DFT results

[DD-RSH-CAM] monoclinic Be3Mg2CdSe6 (space group C2): calculated energy gap = 3.92 eV
[DFT-r2SCAN] rhombohedral YScSe2 (space group R3m): E_f = -1.93 eV per atom
[revM06] ZnGeSe2 (space group P3m1): calculated energy gap = 3.06 eV
[PET-OMat-S (machine-learned potential)] In2Ga2AlP5 (space group I-4m2) (remark: without LO-TO splitting): highest optical phonon frequency at Γ = 425 1/cm
[N12] orthorhombic BaAu2P4 (space group Fddd), (010) plane strained biaxially by +2%: strain energy = 2.441 meV/atom, ⟨σ∥⟩ (tension positive) = 0.922 GPa
[optB88-vdW] rhombohedral Ni5Sn (space group R32) (remark: doubtful: it includes the strain energy of another functional's geometry): E_f = -0.05 eV per atom
[DFT-r2SCAN] trigonal MoTa2V3C3 (space group P3m1): theoretical density = 9.852 g cm⁻³, ⟨dNN⟩ = 2.076 Å, cell parameter a = 2.998 Å, lattice parameter c = 14.00 Å, average Mo-site bond length (3 nearest neighbors) = 2.118 Å
[PET-MAD-S 1.6 (machine-learned potential)] hexagonal NaAgF2 (space group P6_3/mmc): mean atomic volume = 13.2 A^3/atom
[MVS] monoclinic CaRuCdH6 (space group Cm) (remark: doubtful): hole eff. mass (directional harmonic avg.) = 7.119 m0
[r²SCAN-L] tetragonal CaTi2Ir2 (space group I4/mmm): calculated energy gap = 0.00 eV
[DFT-r2SCAN] tetragonal Ag2Pd3Zn (space group P4/mmm): lowest optical phonon frequency at Γ (imaginary shown as negative) = 73.82 1/cm
[PET-OMat-S (machine-learned potential)] tetragonal MnCo2Pd (space group P4mm), at 6 GPa: lowest optical phonon frequency at Γ (imaginary shown as negative) = 118.4 1/cm